## amorphous InGaZnO4, Zn atom (bonded to 4 O; to 5 O without the defect; 2.59 Å from the defect) at an O vacancy (charge +2; the missing O was bonded to 2 In and 2 Zn; nearest metals Zn at 2.0 Å, In at 2.2 Å, In at 2.5 Å, Zn at 2.6 Å and Ga at 3.1 Å)
HSE06 on r2SCAN geometries results
remark: such values missed their lab check; a learned potential made the glass; includes a lasting rearrangement of the glass
C_Q(⁶⁷Zn): -15.8 MHz